Calculated properties

MACE-MPA-0 (machine-learned potential) gives Ta2Hg2O7 pyrochlore a speed of sound (longitudinal, polycrystalline) of 4.974 km s⁻¹, a transverse sound velocity v_t of the polycrystalline aggregate of 2.630 km s⁻¹ and a Debye temperature from elastic constants of 366.9 K.